Simulation summary

We ran PBE on H3O3Y in R3c, No. 161 and found that its magnetic moment is 0.00 μB/atom. We ran r²SCAN on CuGaO5P in C2/m, No. 12 and found that its magnetic moment is 0.00 μB/atom. When MgIn2Se4 in C2/m is calculated with r²SCAN, the magnetic moment is 0.00 μB/atom. When LaS4SiTl in P2_1/m, No. 11 is calculated with r2SCAN+rVV10, the magnetic moment is 0.00 μB/atom. When I2LuO2Y in R3m, No. 160 is calculated with r2SCAN+rVV10, the magnetic moment is 0.00 μB/atom. We ran r2SCAN+rVV10 on F4HgTaTi4 in R3m, No. 160 and found that its magnetic moment is 0.00 μB/atom. We ran r2SCAN+U on CoF6FeLi in P321, No. 150 (remark: the magnetic order is undecided) and found that its magnetic moment is 0.15 μB/atom. When ClGaO in Pca2_1, No. 29 is calculated with r2SCAN+rVV10, the magnetic moment is 0.00 μB/atom. When Pb2MnReO6 in R3m is calculated with r2SCAN+rVV10, the magnetic moment is 0.40 μB/atom. We ran r2SCAN+U on FeO4Sr2 in C2/m, No. 12 and found that its magnetic moment is 0.00 μB/atom. We ran r²SCAN on MgNiIrGa in F-43m and found that its magnetic moment is 0.08 μB/atom. When INa3O6Rb2 in C2/m, No. 12 is calculated with r2SCAN+rVV10, the magnetic moment is 0.00 μB/atom.